Formula, Space group, Method, Absorption cross section per unit volume of a small sphere in water from 400 to 700 nm [μm²/μm³], Absorption cross section per unit volume of a small sphere in water from 700 to 1350 nm [μm²/μm³]
Sr2LaAg2, P4/mbm, r²SCAN, 33, 7.2
orthorhombic Zn4Au2La, Cmmm, r²SCAN, 17, 4.3
tetragonal Ru5Ta2MgB2, P4/mbm, r²SCAN, 8.1, 4.4
tetragonal GaCaSi, I4_1md, r²SCAN, 13, 10
tetragonal Au2IrSc3, P4/mmm, r²SCAN, 25, 6.9
tetragonal Mn2VTa3, P4/mmm, r²SCAN, 9.4, 4.4
tetragonal Au4CaBa2Ge3, P-4m2, r²SCAN, 17, 7.0
tetragonal In4AgRh5, P4/mmm, r²SCAN, 20, 5.9
orthorhombic Zn5Ag6Mg, Immm, r²SCAN, 21, 0.66
cubic SnZnCa2, Fm-3m, r²SCAN, 20, 4.9
hexagonal Ir7Y2B3, P6/mmm, r²SCAN, 11, 4.5
triclinic C24H12Cl4N4O2S8, P-1, r²SCAN+rVV10, 4.7, 2.1